First-principles data

Compound, Space group, System, Theory, Remark, Result
Al6TeO12, R-3, -, SOGGA11-X, -, theoretical band gap 8.03 eV
Pt3Ni3Cd2, Pmmm, spins ferromagnetic, DFT (r2SCAN), doubtful, volume 14.6 Å³ per atom